Compound & Symmetry & Case & Method & Remark & Theoretical E_gap [eV] & measured \\
\hline
rhombohedral CaPS3 & R-3, no. 148 & two-dimensional crystal, 3 layers & HISS & - & 4.4 & - \\
monoclinic MgPb7SeS7 & Cm, no. 8 & - & DFT-HSE06 & - & 1.2 & - \\
tetragonal Nb2Ru(001) surface & I4/mmm, no. 139 & 14.4 Å film & DFT-PBEsol & - & 0.0 & - \\
rhombohedral La2FePdO6(11-20) surface & R-3, no. 148 & 5.6 Å film & r2SCAN+rVV10 & not the ground state & 0.3 & - \\
hexagonal Nb2IrCo3(10-10) surface & P63/mmc, no. 194 & 4.1 Å film & DFT-HSE06 & - & 0.0 & - \\
Ag2SnS2Se & Cmc21 & (100) surface, 18.3 Å film & HISS+SOC & - & 2.0 & - \\
orthorhombic SbAsTe3 & Pnma, no. 62 & two-dimensional crystal, 2 layers & sX-LDA & - & 0.8 & - \\
rhombohedral V2Ru3Ge2 & R3m, no. 160 & - & HISS & - & 1.2 & - \\
Ba3In2O4S2 & I4/mmm & (101) surface, 4.2 Å film & r2SCAN+D3(BJ)-ATM & - & 1.4 & - \\
tetragonal SrPd2GaSn(100) surface & P4/nmm, no. 129 & 6.9 Å film & DFT (LDA) & - & 0.0 & - \\
trigonal SrCaCu2P2 & P-3m1, no. 164 & - & DFT-PBEsol & doubtful: it relaxed to a cell whose proportions differ from the given one's by over 8% & 0.0 & - \\
monoclinic Cd5SSeTe3(010) surface & Cm, no. 8 & 6.7 Å film & DFT-r2SCAN & - & 1.9 & - \\
tetragonal AgInSn2 & P4/mmm, no. 123 & - & r2SCAN+SOC & - & 0.0 & - \\
monoclinic MoW3ReS9Te & Cm, no. 8 & - & HSE06+D3(BJ) & doubtful & 0.3 & - \\
half-Heusler ZrNiGe & F-43m, no. 216 & - & DFT-HSE06 & - & 0.8 & - \\
monoclinic In3Se2S2(010) surface & C2/m, no. 12 & 9.6 Å film & DFT-HSE06 & - & 0.0 & - \\
cubic TiPdCuIn(110) surface & F-43m, no. 216 & 11.1 Å film & DFT-PBEsol & - & 0.0 & - \\
hexagonal Y2AsSb & P63/mmc, no. 194 & - & DFT-PBEsol & - & 0.0 & - \\
rhombohedral Ta2Nb5 & R-3m, no. 166 & - & HSE12s & - & 0.0 & - \\
orthorhombic Co3Ni(100) surface & Pmmn, no. 59 & 6.0 Å film & HSE12s & - & 0.0 & - \\
hexagonal MnWIr6 & P-6m2, no. 187 & - & WC & not the ground state & 0.0 & - \\
tetragonal CoPt(001) surface & P4/nmm, no. 129 & 7.2 Å film & DFT (LDA) & - & 0.0 & bulk CoPt (phase not stated): band gap 0 eV (metallic, no gap) \\
monoclinic InSbS2Se & P21/m, no. 11 & - & PBEsol+D3 & - & 1.2 & - \\
tetragonal Cu2CrSe4 & P-42m, no. 111 & - & DFT-HSE06 & - & 0.8 & - \\